Task: estimate the r²SCAN result for BaZnSbH [P3m1].
Answer: atomic volume 23.5 Å^3/atom

Task: estimate the r²SCAN result for ZrAgB [P-3m1].
Answer: bare plasma frequency ω_pl 2.79 eV, rms electron group velocity at E_F 3.41 ×10⁵ m/s, ρλ 24.0 ×10⁻¹⁶ Ω m², lowest Drude plasma frequency 2.15 eV, maximum plasma frequency 3.06 eV and ρ_0λ along the best axis 20.3 ×10⁻¹⁶ Ω m²

Task: estimate the r2SCAN+rVV10 result for LiGeBr3 [R3c].
Answer: atomic volume 27.6 Å^3/atom

Task: estimate the r²SCAN result for TiPd2Cu [Pmmn].
Answer: mean atoms-in-molecules (AIM) charge on Ti 1.55 e, mean atoms-in-molecules (AIM) charge on Pd -0.72 e and mean atoms-in-molecules (AIM) charge on Cu -0.11 e

Q: What does r²SCAN give for ZrTiSbP [P-3m1]?
A: The elastic tensor component C11 is 183 GPa, the elastic tensor component C12 is 76.2 GPa, the elastic tensor component C13 is 90.4 GPa, the elastic tensor component C33 is 203 GPa, the elastic tensor component C44 is 112 GPa and the elastic tensor component C14 is -6.9 GPa.

Q: What does r2SCAN+rVV10 give for Rb4ZrS4 [P4_2/nmc]?
A: The computed bandgap is 3.58 eV.

Task: estimate the r2SCAN+U result for LiAg2MnCl6 [P1].
Answer: on-site magnetic moment m_Mn 4.40 Bohr magnetons

Task: estimate the r²SCAN result for Y3MgFe [C2/m].
Answer: partial DOS of Y 4d states at E_F per eV and Y atom 0.90 and partial DOS of Fe 3d states at E_F per eV and Fe atom 0.39

Task: estimate the r²SCAN result for Ti5MnRh4 [P4/mmm].
Answer: modulus of rigidity 73.0 GPa, E 195 GPa, Poisson's ratio 0.33, mass per unit volume 8.14 g/cm3, bulk modulus of elasticity 195 GPa and universal anisotropy index (5G_V/G_R + K_V/K_R − 6) 0.31

Task: estimate the HSE06 result for KSrCu2Cl6 [P-1].
Answer: computed bandgap 0.00 eV

Task: estimate the HSE06 result for CsCoScTe3 [Cmcm].
Answer: computed bandgap 1.60 eV

Q: What does r²SCAN give for Cu5Te2S2 [C2/m]?
A: The mean Bader basin volume V_Bader of Cu is 14.3 Å³, the mean Bader basin volume V_Bader of Te is 30.9 Å³ and the mean Bader basin volume V_Bader of S is 21.2 Å³.

Q: What does r²SCAN give for YTiIr [P4/nmm]?
A: The mean atoms-in-molecules (AIM) charge on Y is 1.58 e, the mean atoms-in-molecules (AIM) charge on Ti is 1.30 e and the mean atoms-in-molecules (AIM) charge on Ir is -2.88 e.

Q: What does r2SCAN+rVV10 give for Ba2Se3 [I41md]?
A: The shortest Se–Se bond length is 2.40 Å and the minimum Ba–Se interatomic distance is 3.18 Å.

Q: What does r²SCAN give for CuAu-ordered GaAlN2?
A: The slope of E_g versus pressure is 37.8 meV/GPa, the computed dE_g/d ln V is -7.71 eV, the computed a_V (lowest direct gap) is -7.71 eV and the bulk modulus of elasticity is 204 GPa.
As measured, Al0.5Ga0.5N (alloy, P63mc) has a pressure slope of the gap of 40 meV/GPa.

Q: What does r²SCAN give for Pd2HfSb [P4/mmm]?
A: The interband ε_2 averaged over 800–2500 nm is 17.